Simulation summary

Calculations on a surface O atom (bonded to Ti, and to Mo of the adsorbate; 0.3 Å above the adsorbate-free surface's top heavy atom) beside reacted MoF6 (split into F5Mo (on O and Ti) and F (on Ti)) on clean anatase TiO2(101) surface (coverage = 0.86/nm2) with r2SCAN on r2SCAN+rVV10 geometries (remark: other products may be lower; less sure, as electrons probably drifted into a level that the hole pulls down) yield a Bader atomic charge q(O) in the core-hole final state, hole charge counted of -0.62 e.